First-principles data

Q: What does r2SCAN+rVV10 give for a ferroelectric o-phase (Pca21) Hf₀.₅Zr₀.₅O₂ (001) layer between two grounded W (110) contacts (8 cation planes thick, ordered alloy, bcc W strained to fit the film, abrupt single-domain model, polarization counted from cubic fluorite, with Ru in place of the metal of the electrode's first plane at its top interface, polarized away from the top interface, at the interface that the polarization points toward) (remark: not checked against measurements)?
A: The areal density of contacts from the film's Hf to the electrode's W is 15.1 per nm², the shortest length of contacts from the film's Hf to the electrode's W is 2.86 Å and the mean length of contacts from the film's Hf to the electrode's W is 3.31 Å.